With PBEsol + spin-orbit coupling + Landauer transport, we obtain for Ag at the grain boundary of a Σ3 (112)[1$\bar{1}$0] symmetric tilt bicrystal of fcc Ir (substituted for Ir, areal solute concentration 5.52 atoms/nm²) (remark: the same calculation in r2SCAN missed its lab check on pure metals' clean boundaries; may not be converged) an excess specific resistance relative to the clean boundary of 0.211 fΩ m², an areal resistance of 0.812 fΩ m², a ⟨R⟩, average electron reflection probability of 60.7 % and a specific Landauer conductance (per unit area) of 0.7474 ×10¹⁵ S/m².

With LAK + Landauer transport, we obtain for the C-doped Σ19 (116)[1$\bar{1}$0] symmetric tilt grain boundary of bcc W (interstitial impurity, 1.62 impurity atoms per nm²) (remark: the same calculation in r2SCAN missed its lab check on pure metals' clean boundaries; the functionals differ widely on the added resistance; may not be converged) an excess specific resistance relative to the clean boundary of -0.3 fΩ m², an areal resistance of 1.27 fΩ m², a ⟨R⟩, average electron reflection probability of 49.6 % and a specific Landauer conductance (per unit area) of 0.3903 ×10¹⁵ S/m².

Calculations on Zn at the grain boundary of a Σ3 (112)[1$\bar{1}$0] symmetric tilt bicrystal of fcc Rh (substituted for Rh, areal solute concentration 5.65 atoms/nm²) with PBEsol + Landauer transport (remark: the same calculation in r2SCAN missed its lab check on pure metals' clean boundaries; may not be converged) yield an excess specific resistance relative to the clean boundary of 0.158 fΩ m², an areal resistance of 0.543 fΩ m², a ⟨R⟩, average electron reflection probability of 55.5 % and a specific Landauer conductance (per unit area) of 1.022 ×10¹⁵ S/m².

Calculations on Ni at the Σ11 (332)[1-10] symmetric tilt grain boundary in bcc Mo (substituting for Mo, 4.3 solute atoms per nm²) with LAK + Landauer transport (remark: the same calculation in r2SCAN missed its lab check on pure metals' clean boundaries; may not be converged) yield an excess specific resistance relative to the clean boundary of -0.004 fΩ m², an areal resistance of 0.953 fΩ m², a ⟨R⟩, average electron reflection probability of 52.4 % and a specific Landauer conductance (per unit area) of 0.5500 ×10¹⁵ S/m².

With r2SCAN + Landauer transport, we obtain for Zn substituting for Ru at the Σ3 (111)[1-10] symmetric tilt grain boundary in CsCl-type RuAl (3.24 solute atoms per nm²) (remark: this method missed its lab check on pure metals' clean boundaries; may not be converged) an excess specific resistance relative to the clean boundary of 0.59 fΩ m², an areal resistance of 2.09 fΩ m², a ⟨R⟩, average electron reflection probability of 74.4 % and a specific Landauer conductance (per unit area) of 0.3554 ×10¹⁵ S/m².

Calculations on Si at the Σ11 (332)[1$\bar{1}$0] STGB in fcc Al (substituted for Al, areal solute concentration 0.89 atoms/nm²) with LAK + Landauer transport (remark: the same calculation in r2SCAN missed its lab check on pure metals' clean boundaries; may not be converged) yield an excess specific resistance relative to the clean boundary of -0.003 fΩ m², an areal resistance of 0.378 fΩ m², a ⟨R⟩, average electron reflection probability of 33.9 % and a specific Landauer conductance (per unit area) of 0.8986 ×10¹⁵ S/m².

Calculations on Ag at the (10$\bar{1}$3)[1$\bar{2}$10] symmetric tilt boundary in hexagonal close-packed Ru (substituted for Ru, areal solute concentration 2.25 atoms/nm²) with PBEsol + Landauer transport (remark: the same calculation in r2SCAN missed its lab check on pure metals' clean boundaries; may not be converged) yield an excess specific resistance relative to the clean boundary of 0.138 fΩ m², an areal resistance of 0.458 fΩ m², a ⟨R⟩, average electron reflection probability of 44.5 % and a specific Landauer conductance (per unit area) of 0.9710 ×10¹⁵ S/m².

Calculations on the Σ27 (115)[1$\bar{1}$0] symmetric tilt GB in fcc Cu containing Si (substituted for Cu, areal solute concentration 1.0 atoms/nm²) with r2SCAN + Landauer transport (remark: this method missed its lab check on pure metals' clean boundaries; may depend on the cell's size; may not be converged; the boundary changed form in its last relaxation) yield an excess specific resistance relative to the clean boundary of 0.042 fΩ m², an areal resistance of 0.164 fΩ m², a ⟨R⟩, average electron reflection probability of 15.6 % and a specific Landauer conductance (per unit area) of 0.9528 ×10¹⁵ S/m².